Task: estimate the DFT (r2SCAN) result for orthorhombic S6 Sr1 Y4 in Cmcm, orthorhombic.
Answer: imaginary dielectric function ε_2 (interband only) at 3 eV 0.95 and imaginary dielectric function ε_2 (interband only) at 5 eV 6.8

Task: estimate the DFT (r2SCAN) result for orthorhombic Cu5 Si1 in Cmmm, orthorhombic.
Answer: imaginary dielectric function ε_2 (interband only) at 3 eV 9.8 and imaginary dielectric function ε_2 (interband only) at 5 eV 7.1

Q: What does DFT (r2SCAN) give for tetragonal As2 Ba1 Pd4 Sb1 in P4/mmm, tetragonal?
A: The imaginary dielectric function ε_2 (interband only) at 3 eV is 7.4 and the imaginary dielectric function ε_2 (interband only) at 5 eV is 6.5.

Q: What does DFT (r2SCAN) give for orthorhombic Co2 Ga8 Ni1 in Cmmm, orthorhombic?
A: The imaginary dielectric function ε_2 (interband only) at 3 eV is 18 and the imaginary dielectric function ε_2 (interband only) at 5 eV is 8.9.

Task: estimate the DFT (r2SCAN) result for tetragonal Al1 Fe2 Ge1 in P4/mmm, tetragonal.
Answer: imaginary dielectric function ε_2 (interband only) at 0.5 eV 26, imaginary dielectric function ε_2 (interband only) at 0.75 eV 23, imaginary dielectric function ε_2 (interband only) at 1 eV 21, imaginary dielectric function ε_2 (interband only) at 1.25 eV 20, imaginary dielectric function ε_2 (interband only) at 1.5 eV 21 and imaginary dielectric function ε_2 (interband only) at 2 eV 16

Task: estimate the DFT (r2SCAN) result for tetragonal Au1 Co2 Ti1 in P4/mmm, tetragonal.
Answer: imaginary dielectric function ε_2 (interband only) at 3 eV 22 and imaginary dielectric function ε_2 (interband only) at 5 eV 5.4

Task: estimate the r²SCAN+rVV10 result for PdTe2 in Cmc21.
Answer: imaginary dielectric function ε_2 (interband only) at 0.5 eV 67, imaginary dielectric function ε_2 (interband only) at 0.75 eV 53, imaginary dielectric function ε_2 (interband only) at 1 eV 50, imaginary dielectric function ε_2 (interband only) at 1.25 eV 32, imaginary dielectric function ε_2 (interband only) at 1.5 eV 32 and imaginary dielectric function ε_2 (interband only) at 2 eV 29

Task: estimate the DFT (r2SCAN) result for tetragonal Fe6 Ir1 Si1 in P4/mmm, tetragonal.
Answer: imaginary dielectric function ε_2 (interband only) at 0.5 eV 68, imaginary dielectric function ε_2 (interband only) at 0.75 eV 44, imaginary dielectric function ε_2 (interband only) at 1 eV 39, imaginary dielectric function ε_2 (interband only) at 1.25 eV 37, imaginary dielectric function ε_2 (interband only) at 1.5 eV 29 and imaginary dielectric function ε_2 (interband only) at 2 eV 22

Q: What does DFT (r2SCAN) give for tetragonal Ge2 La1 Ni9 in I4_1/amd, tetragonal?
A: The imaginary dielectric function ε_2 (interband only) at 3 eV is 9.4 and the imaginary dielectric function ε_2 (interband only) at 5 eV is 7.0.

Task: estimate the DFT (r2SCAN) result for tetragonal Al2 Au7 Zn1 in I4/mmm, tetragonal.
Answer: imaginary dielectric function ε_2 (interband only) at 0.5 eV 82, imaginary dielectric function ε_2 (interband only) at 0.75 eV 79, imaginary dielectric function ε_2 (interband only) at 1 eV 55, imaginary dielectric function ε_2 (interband only) at 1.25 eV 29, imaginary dielectric function ε_2 (interband only) at 1.5 eV 15 and imaginary dielectric function ε_2 (interband only) at 2 eV 7.7

Q: What does r²SCAN+rVV10 give for TmSb in Pm-3m?
A: The imaginary dielectric function ε_2 (interband only) at 3 eV is 14 and the imaginary dielectric function ε_2 (interband only) at 5 eV is 7.7.

Q: What does DFT (r2SCAN) give for orthorhombic Au3 P1 in Pmmn, orthorhombic?
A: The imaginary dielectric function ε_2 (interband only) at 0.5 eV is 47, the imaginary dielectric function ε_2 (interband only) at 0.75 eV is 36, the imaginary dielectric function ε_2 (interband only) at 1 eV is 40, the imaginary dielectric function ε_2 (interband only) at 1.25 eV is 32, the imaginary dielectric function ε_2 (interband only) at 1.5 eV is 27 and the imaginary dielectric function ε_2 (interband only) at 2 eV is 26.

Task: estimate the DFT (r2SCAN) result for tetragonal As2 Ca1 Co1 Ni1 in I-4m2, tetragonal.
Answer: imaginary dielectric function ε_2 (interband only) at 0.5 eV 34, imaginary dielectric function ε_2 (interband only) at 0.75 eV 32, imaginary dielectric function ε_2 (interband only) at 1 eV 28, imaginary dielectric function ε_2 (interband only) at 1.25 eV 23, imaginary dielectric function ε_2 (interband only) at 1.5 eV 20 and imaginary dielectric function ε_2 (interband only) at 2 eV 14

Q: What does DFT (r2SCAN) give for tetragonal Pt2 Sc1 Zn4 in P4_2/mnm, tetragonal?
A: The imaginary dielectric function ε_2 (interband only) at 3 eV is 13 and the imaginary dielectric function ε_2 (interband only) at 5 eV is 6.3.

Task: estimate the DFT (r2SCAN) result for Ni3Sn in Pmmn.
Answer: imaginary dielectric function ε_2 (interband only) at 3 eV 7.4 and imaginary dielectric function ε_2 (interband only) at 5 eV 8.6

Q: What does DFT (r2SCAN) give for monoclinic P3 S2 Sb1 Y6 in C2/m, monoclinic?
A: The imaginary dielectric function ε_2 (interband only) at 3 eV is 7.7 and the imaginary dielectric function ε_2 (interband only) at 5 eV is 7.9.

Q: What does r²SCAN+rVV10 give for Ag2CuSnSe3S in Cm?
A: The imaginary dielectric function ε_2 (interband only) at 3 eV is 2.5 and the imaginary dielectric function ε_2 (interband only) at 5 eV is 7.4.

Task: estimate the r²SCAN+rVV10 result for tetragonal Au2 Cu1 La4 Sb8 in I-42m, tetragonal.
Answer: imaginary dielectric function ε_2 (interband only) at 0.5 eV 24, imaginary dielectric function ε_2 (interband only) at 0.75 eV 27, imaginary dielectric function ε_2 (interband only) at 1 eV 16, imaginary dielectric function ε_2 (interband only) at 1.25 eV 10, imaginary dielectric function ε_2 (interband only) at 1.5 eV 10 and imaginary dielectric function ε_2 (interband only) at 2 eV 13

Task: estimate the DFT (r2SCAN) result for monoclinic Hf3 Ni1 Si3 in C2/m, monoclinic.
Answer: imaginary dielectric function ε_2 (interband only) at 3 eV 15 and imaginary dielectric function ε_2 (interband only) at 5 eV 11

Task: estimate the r²SCAN+rVV10 result for orthorhombic Ba2 N1 Zn1 in Pnma, orthorhombic.
Answer: imaginary dielectric function ε_2 (interband only) at 0.5 eV 21, imaginary dielectric function ε_2 (interband only) at 0.75 eV 15, imaginary dielectric function ε_2 (interband only) at 1 eV 10, imaginary dielectric function ε_2 (interband only) at 1.25 eV 6.5, imaginary dielectric function ε_2 (interband only) at 1.5 eV 4.8 and imaginary dielectric function ε_2 (interband only) at 2 eV 6.5

Task: estimate the DFT (r2SCAN) result for hexagonal In3 La3 Ni2 in P-62m, hexagonal.
Answer: imaginary dielectric function ε_2 (interband only) at 0.5 eV 54, imaginary dielectric function ε_2 (interband only) at 0.75 eV 45, imaginary dielectric function ε_2 (interband only) at 1 eV 42, imaginary dielectric function ε_2 (interband only) at 1.25 eV 36, imaginary dielectric function ε_2 (interband only) at 1.5 eV 29 and imaginary dielectric function ε_2 (interband only) at 2 eV 17

Task: estimate the DFT (r2SCAN) result for hexagonal Hf1 Mo1 P1 in P-62m, hexagonal.
Answer: imaginary dielectric function ε_2 (interband only) at 3 eV 21 and imaginary dielectric function ε_2 (interband only) at 5 eV 11

Q: What does DFT (r2SCAN) give for tetragonal Au1 Ge2 Zr1 in P4/nmm, tetragonal?
A: The imaginary dielectric function ε_2 (interband only) at 0.5 eV is 42, the imaginary dielectric function ε_2 (interband only) at 0.75 eV is 49, the imaginary dielectric function ε_2 (interband only) at 1 eV is 48, the imaginary dielectric function ε_2 (interband only) at 1.25 eV is 39, the imaginary dielectric function ε_2 (interband only) at 1.5 eV is 31 and the imaginary dielectric function ε_2 (interband only) at 2 eV is 26.

Q: What does DFT (r2SCAN) give for tetragonal Rh2 Sb2 Sr1 in I4/mmm, tetragonal?
A: The imaginary dielectric function ε_2 (interband only) at 3 eV is 8.5 and the imaginary dielectric function ε_2 (interband only) at 5 eV is 6.3.

Q: What does DFT (r2SCAN) give for tetragonal Ir3 Mg1 W2 in P4/mmm, tetragonal?
A: The imaginary dielectric function ε_2 (interband only) at 0.5 eV is 29, the imaginary dielectric function ε_2 (interband only) at 0.75 eV is 23, the imaginary dielectric function ε_2 (interband only) at 1 eV is 20, the imaginary dielectric function ε_2 (interband only) at 1.25 eV is 25, the imaginary dielectric function ε_2 (interband only) at 1.5 eV is 27 and the imaginary dielectric function ε_2 (interband only) at 2 eV is 27.

Q: What does DFT (r2SCAN) give for orthorhombic Pd2 Pt3 Zn3 in Immm, orthorhombic?
A: The imaginary dielectric function ε_2 (interband only) at 0.5 eV is 102, the imaginary dielectric function ε_2 (interband only) at 0.75 eV is 56, the imaginary dielectric function ε_2 (interband only) at 1 eV is 41, the imaginary dielectric function ε_2 (interband only) at 1.25 eV is 32, the imaginary dielectric function ε_2 (interband only) at 1.5 eV is 33 and the imaginary dielectric function ε_2 (interband only) at 2 eV is 27.

Task: estimate the DFT (r2SCAN) result for monoclinic Ag1 La2 Pd1 in P2_1/m, monoclinic.
Answer: imaginary dielectric function ε_2 (interband only) at 0.5 eV 52, imaginary dielectric function ε_2 (interband only) at 0.75 eV 37, imaginary dielectric function ε_2 (interband only) at 1 eV 26, imaginary dielectric function ε_2 (interband only) at 1.25 eV 24, imaginary dielectric function ε_2 (interband only) at 1.5 eV 17 and imaginary dielectric function ε_2 (interband only) at 2 eV 11

Task: estimate the DFT (r2SCAN) result for Sr2RhZn in Amm2.
Answer: imaginary dielectric function ε_2 (interband only) at 0.5 eV 21, imaginary dielectric function ε_2 (interband only) at 0.75 eV 35, imaginary dielectric function ε_2 (interband only) at 1 eV 24, imaginary dielectric function ε_2 (interband only) at 1.25 eV 17, imaginary dielectric function ε_2 (interband only) at 1.5 eV 17 and imaginary dielectric function ε_2 (interband only) at 2 eV 13

Q: What does DFT (r2SCAN) give for tetragonal Ga1 Ge1 Zr4 in I422, tetragonal?
A: The imaginary dielectric function ε_2 (interband only) at 0.5 eV is 56, the imaginary dielectric function ε_2 (interband only) at 0.75 eV is 40, the imaginary dielectric function ε_2 (interband only) at 1 eV is 31, the imaginary dielectric function ε_2 (interband only) at 1.25 eV is 21, the imaginary dielectric function ε_2 (interband only) at 1.5 eV is 17 and the imaginary dielectric function ε_2 (interband only) at 2 eV is 16.

Q: What does DFT (r2SCAN) give for orthorhombic Ca5 Mg1 in Cmmm, orthorhombic?
A: The imaginary dielectric function ε_2 (interband only) at 3 eV is 1.7 and the imaginary dielectric function ε_2 (interband only) at 5 eV is 2.9.

Task: estimate the DFT (r2SCAN) result for tetragonal Bi1 Ga2 Pd9 in P4/mmm, tetragonal.
Answer: imaginary dielectric function ε_2 (interband only) at 0.5 eV 43, imaginary dielectric function ε_2 (interband only) at 0.75 eV 39, imaginary dielectric function ε_2 (interband only) at 1 eV 35, imaginary dielectric function ε_2 (interband only) at 1.25 eV 44, imaginary dielectric function ε_2 (interband only) at 1.5 eV 51 and imaginary dielectric function ε_2 (interband only) at 2 eV 33

Q: What does DFT (r2SCAN) give for monoclinic Cu4 Ni1 Zn1 in C2/m, monoclinic?
A: The imaginary dielectric function ε_2 (interband only) at 3 eV is 7.7 and the imaginary dielectric function ε_2 (interband only) at 5 eV is 7.2.